Calculated properties

- Mn2CrV3(PO4)6 (P1): r2SCAN+U elastic constant (C11) 214 GPa, elastic constant (C12) 106 GPa, elastic constant (C13) 102 GPa, elastic constant (C22) 225 GPa, elastic constant (C23) 108 GPa, elastic constant (C33) 232 GPa
- Pd5Ga3 (Cmmm, no. 65): DFT-r2SCAN elastic constant (C11) 209 GPa, elastic constant (C12) 133 GPa, elastic constant (C13) 150 GPa, elastic constant (C22) 212 GPa, elastic constant (C23) 138 GPa, elastic constant (C33) 229 GPa
- MgZr2Ir9 (P4/mmm, no. 123): DFT-r2SCAN elastic constant (C11) 393 GPa, elastic constant (C12) 221 GPa, elastic constant (C13) 219 GPa, elastic constant (C33) 390 GPa, elastic constant (C44) 184 GPa, elastic constant (C66) 188 GPa
- Bi6MgO4(AsO4)4 (P-1, no. 2): DFT-r2SCAN elastic constant (C24) 5.7 GPa, elastic constant (C25) 0.8 GPa, elastic constant (C26) -0.2 GPa, elastic constant (C34) 12.6 GPa, elastic constant (C35) -7.2 GPa, elastic constant (C36) 7.8 GPa
- LaMgNiFeO6 (Pc, no. 7): r2SCAN+U elastic constant (C46) -2.1 GPa
- C5H4CaN2O5 (P21/c): r2SCAN+rVV10 elastic constant (C11) 47.1 GPa, elastic constant (C12) 29.4 GPa, elastic constant (C13) 24.7 GPa, elastic constant (C22) 81.9 GPa, elastic constant (C23) 49.4 GPa, elastic constant (C33) 128 GPa
- LaPtSi2 (Cmcm, no. 63): DFT-r2SCAN elastic constant (C11) 195 GPa, elastic constant (C12) 91.6 GPa, elastic constant (C13) 70.3 GPa, elastic constant (C22) 215 GPa, elastic constant (C23) 90.5 GPa, elastic constant (C33) 210 GPa
- CaCuAl (Pbcm): DFT-r2SCAN elastic constant (C44) 56.0 GPa, elastic constant (C55) 15.8 GPa, elastic constant (C66) 28.0 GPa
- Sc2MoRu3 (Cmmm, no. 65): DFT-r2SCAN elastic constant (C44) 84.8 GPa, elastic constant (C55) 76.3 GPa, elastic constant (C66) 113 GPa
- Ni2PtZn4 (I4/mmm, no. 139): DFT-r2SCAN elastic constant (C11) 213 GPa, elastic constant (C12) 102 GPa, elastic constant (C13) 136 GPa, elastic constant (C33) 166 GPa, elastic constant (C44) 102 GPa, elastic constant (C66) 66.3 GPa
- MnCu2Au2 (C2/m, no. 12): DFT-r2SCAN elastic constant (C11) 197 GPa, elastic constant (C12) 127 GPa, elastic constant (C13) 109 GPa, elastic constant (C22) 169 GPa, elastic constant (C23) 130 GPa, elastic constant (C33) 183 GPa
- La3Cu2Si3 (Cmcm, no. 63): DFT-r2SCAN elastic constant (C44) 36.8 GPa, elastic constant (C55) 46.8 GPa, elastic constant (C66) 35.4 GPa